We ran DFT-r2SCAN on tetragonal RhNiLaSbP (P4/nmm) and found that its ω_p is 4.10 eV, its √⟨v_F²⟩ is 5.53 ×10⁵ m/s, its product of electrical resistivity ρ and carrier mean free path λ is 16.6 ×10⁻¹⁶ Ω m², its smallest principal plasma frequency is 2.10 eV, its maximum plasma frequency is 4.79 eV and its ρ × λ (best axis) is 12.2 ×10⁻¹⁶ Ω m².
When tetragonal Al₂AuNi₃ (P4/mmm) is calculated with DFT-r2SCAN, the 450 nm reflectance is 48 %, the 550 nm reflectance is 55 %, the 633 nm reflectance is 59 % and the 650 nm reflectance is 60 %.
We ran r²SCAN+U on triclinic VZnSiO₅ (P1̄) and found that its single-crystal elastic constant C24 is 18.6 GPa, its single-crystal elastic constant C25 is 9.8 GPa, its single-crystal elastic constant C26 is -23.4 GPa, its single-crystal elastic constant C34 is 2.6 GPa, its single-crystal elastic constant C35 is -12.1 GPa and its single-crystal elastic constant C36 is 4.0 GPa.
When orthorhombic ZrSc₇ (Pmm2) is calculated with DFT-r2SCAN, the single-crystal elastic constant C11 is 114 GPa, the single-crystal elastic constant C12 is 29.5 GPa, the single-crystal elastic constant C13 is 42.6 GPa, the single-crystal elastic constant C22 is 116 GPa, the single-crystal elastic constant C23 is 30.9 GPa and the single-crystal elastic constant C33 is 112 GPa.
We ran DFT-r2SCAN on tetragonal Al₃Ni₂Co (P4/mmm) and found that its heat of formation is -0.6 eV atom⁻¹.
We ran DFT-r2SCAN on triclinic Li₈Be₅B₆O₁₈ (P1̄) and found that its first-neighbor distance r(B–O) is 1.35 Å, its first-neighbor distance r(Be–O) is 1.56 Å and its first-neighbor distance r(Li–O) is 1.86 Å.
We ran DFT-r2SCAN on hexagonal Ga₃La₅Ca (P6₃/mcm) and found that its absorptive part of the interband relative permittivity at 3 eV is 9.7 and its absorptive part of the interband relative permittivity at 5 eV is 5.9.
When Ge3TeSe2 (P21/m) is calculated with r²SCAN+rVV10, the electron mass parallel to the b-axis is 0.17 mₑ, the electron effective mass m_e* at 2° from a is 0.23 mₑ and the m_e* (2° from c*) is 0.40 mₑ.
When hexagonal ordered ZrI₁.₅Cl₁.₅ (P6̄2m) is calculated with r²SCAN+rVV10 shifted to the HSE06 gap, the RI at 589 nm (polarization ⊥ c) is 2.14 and the refractive index at 589 nm for light polarized along c is 0.77.
When the 99Ru Mössbauer resonance in tetragonal Zn₂Ru₄HfGe (P4/mmm) is calculated with DFT-r2SCAN, the isomer shift (IS) at the Ru site relative to Ru metal is -0.47 mm/s, the Ru quadrupole interaction eQV_zz is -0.16 mm/s, the electric field gradient V_zz at Ru is -2.09 ×10²¹ V/m² and the Ru quadrupolar asymmetry parameter η_Q is 0.42.
We ran DFT-r2SCAN on orthorhombic IrSc₃ (Pnma) and found that its mean Bader basin volume V_Bader of Sc is 15.5 Å3 and its mean Bader basin volume V_Bader of Ir is 39.1 Å3.
When K4PaPu3S8 (R-3m) is calculated with r²SCAN+rVV10, the K 3p orbital occupancy per atom is 6.0, the band center ε_3p − E_F of occupied K states is -15.13 eV, the Pa 6d orbital occupancy per atom is 2.3, the Pa 5f orbital occupancy per atom is 1.8, the band center ε_5f − E_F of occupied Pa states is -1.58 eV and the Pu 6d orbital occupancy per atom is 1.9.